ordered PbHf0.5Zr0.5O3 in P4/mmm
functional: r2SCAN meta-GGA
remark: doubtful
directional harmonic mean hole mass ⟨1/m_h*⟩⁻¹: 0.483 m_e

ordered In0.5GaAl0.5O3 in Cm, under 6 GPa pressure
functional: PW91
remark: doubtful
directional harmonic mean hole mass ⟨1/m_h*⟩⁻¹: 1.619 m_e

HInO in Fddd
functional: DFT (PBE)
directional harmonic mean hole mass ⟨1/m_h*⟩⁻¹: 0.667 m_e

MgCdZn2S4 in P3m1
functional: revPBE+D3(BJ)
directional harmonic mean hole mass ⟨1/m_h*⟩⁻¹: 0.666 m_e

ordered Mg0.4Zn0.6O in Cm, -0.5% equibiaxial strain in (001)
functional: DFT (PBE)
remark: doubtful
directional harmonic mean hole mass ⟨1/m_h*⟩⁻¹: 0.727 m_e

AlLaO6PbTi in F-43m
functional: r2SCAN meta-GGA
directional harmonic mean hole mass ⟨1/m_h*⟩⁻¹: 0.931 m_e

ordered AlTe0.5Se0.5 in R3m
functional: mBJ
directional harmonic mean hole mass ⟨1/m_h*⟩⁻¹: 0.446 m_e

YIn3O6 in R3
functional: DFT (PBEsol)
remark: doubtful
directional harmonic mean hole mass ⟨1/m_h*⟩⁻¹: 3.284 m_e

Al2As6In5P in Imm2, -1.5% biaxial strain in (001), no Poisson relaxation
functional: DFT (PBE)
directional harmonic mean hole mass ⟨1/m_h*⟩⁻¹: 0.095 m_e

Al4GaInN6 in P3m1, under 10 GPa pressure
functional: DFT (PBEsol)
directional harmonic mean hole mass ⟨1/m_h*⟩⁻¹: 0.789 m_e

Li8O6Sn in R-3
functional: SCAN
remark: doubtful
directional harmonic mean hole mass ⟨1/m_h*⟩⁻¹: 2.018 m_e

Al3N7Sc4 in R-3m, +2% biaxial strain in (0001), no Poisson relaxation
functional: r2SCAN meta-GGA
directional harmonic mean hole mass ⟨1/m_h*⟩⁻¹: 0.450 m_e
strain energy: 13.98 meV per atom
mean biaxial stress (tension positive): 11.04 GPa

Al2Ga2O8Sn in C2/m, uniaxially strained by +3% along [001], zero transverse strain
functional: mBJ
directional harmonic mean hole mass ⟨1/m_h*⟩⁻¹: 3.229 m_e

As2Mg4Se in P-6m2
functional: DFT (PBEsol)
directional harmonic mean hole mass ⟨1/m_h*⟩⁻¹: 0.476 m_e

PbSnO2, sheet, +0.8% biaxial strain in its plane
functional: DFT (PBE)
remark: doubtful
directional harmonic mean hole mass ⟨1/m_h*⟩⁻¹: 3.729 m_e

Sn2SbNbO6 in Pmm2
functional: DFT (PBE)
remark: doubtful
directional harmonic mean hole mass ⟨1/m_h*⟩⁻¹: 2.072 m_e